crystal & case & functional & remark & lowest zone-center optical phonon (40-atom cell, no LO-TO splitting) [cm-1] & highest zone-center optical phonon (40-atom cell, no LO-TO splitting) [cm-1] \\
\hline
perovskite BaTiO3 with 6 Ba replaced by La and 6 Ti by Al in a supercell of 8 formula units & one quasi-random cell, stress-free, space group Ama2 & PBEsol & not checked against measurements & 45 & 793 \\